Calculated properties

With vdW-DF, we obtain for La2Ni4ZnTl3 (space group P-4m2) (remark: doubtful: it includes the strain energy of another functional's geometry) a formation energy per atom of -0.01 eV/atom.
With r²SCAN+SOC, we obtain for HgRhSi2 (space group P4/nmm) a formation energy per atom of -0.12 eV/atom.
Calculations on LuGaO3 (space group Pm-3m) with PBEsol yield a formation energy per atom of -2.43 eV/atom.
Calculations on Sr2ZrHfO6 (space group Fm-3m) with PBEsol yield a formation energy per atom of -3.35 eV/atom.